1. Ga$_{2}$CaSb$_{2}$ in R$\bar{3}$m, (11$\bar{2}$0) face, 8.7 Å film: PBE calculated direct gap E$_{g}$,dir 0.228 eV
2. Nb$_{2}$TaN$_{3}$ in Amm2, hafnium at the tantalum position, 1 in 5: r²SCAN cell parameter a 2.880 Å, lattice parameter b 2.958 Å, lattice parameter c 15.36 Å, mean distance between the dopant and its 6 nearest neighbours 2.250 Å, change in cell volume per atom 0.525 %
3. MgHfSi2O7 in C2, Ga substituting for Si, 1 in 6: r²SCAN total magnetic moment per cell 1 μB, highest spin moment of any atom 0.149 μB
4. GeSi$_{4}$ in Imma: PBE cell parameter a 3.902 Å, lattice parameter b 3.902 Å, lattice parameter c 27.59 Å
5. Al$_{2}$Ga$_{2}$InSbAs$_{4}$ in Cm: PBE crystal density 4.659 g/cc, mean nearest-neighbour (NN) spacing 2.521 Å, cell parameter a 13.90 Å, lattice parameter b 4.195 Å, lattice parameter c 10.26 Å, β (conventional cell) 119.6 °
6. Cd6Se3TeS2 in Cm: Stillinger-Weber (force field) VRH shear modulus G 31.61 GPa, aggregate Young's modulus Y (VRH) 79.32 GPa, largest normal-mode wavenumber at the simulation cell's Brillouin-zone center 354.9 cm-1, mixing energy relative to Cd$_{2}$SeTe and Cd$_{2}$SeS in the R3m structure 1.508 meV/atom
7. Ir$_{3}$LaGe$_{2}$ in P6/mmm, neutral iridium vacancy, 36-atom cell, from the pure elements: r²SCAN defect formation energy 1.51 eV
8. CuAgNa$_{2}$I$_{4}$ in P$\bar{4}$2m: B3LYP (remark: doubtful: it includes the strain energy of another functional's geometry) mixing energy relative to Na$_{3}$CuI$_{4}$ and Ag$_{3}$CuI$_{4}$ in the P$\bar{4}$3m structure 1.893 meV/atom
9. NiCoMn$_{2}$ in P4/mmm, (110) face, 6.1 Å film: PBE work function 4.41 eV
10. CrCo$_{2}$Si Heusler alloy, neutral chromium on the cobalt site, 32-atom cell: rSCAN (remark: doubtful) D(E) averaged from about 0.4 eV below to about 0.4 eV above E$_{F}$ 0.423 states/eV per atom, spin polarization near the Fermi level 98.74 %, total magnetic moment per cell 29 μB, highest spin moment of any atom 2.042 μB
11. NiTi$_{5}$BSi$_{2}$ in Amm2: LDA ΔH$_{f}$ -0.68 eV atom⁻¹
12. NaCrSe2 in R-3m, (11-20) surface, 7.4 Å film: PBEsol+U electron affinity (EA) 4.32 eV
13. Hg2ZnCdTe4 in I-42m: PBEsol largest normal-mode wavenumber at the simulation cell's Brillouin-zone center 170.8 cm-1, mixing energy relative to HgZnTe$_{2}$ and HgCdTe$_{2}$ in the P$\bar{4}$m2 structure -1.536 meV/atom
14. AsSbSe2Te in R3m, sheet, 1 layer: PBE+D3 (remark: doubtful) E$_{vac}$ − E$_{VBM}$ 5.43 eV
15. cubic BAs in F-43m: PBEsol calculated widest band gap in the vicinity of the Fermi level 1.077 eV, calculated highest occupied to lowest unoccupied eigenvalue gap 1.077 eV; vs experimental value: band gap = 1.82 eV (zincblende)
16. SnS in Pnma, (010) surface, 4.0 Å film: WC E$_{vac}$ − E$_{VBM}$ 5.06 eV; vs experimental value: SnS (Pnma): ionisation energy = 4.71 eV (single crystal, 300 K, XPS)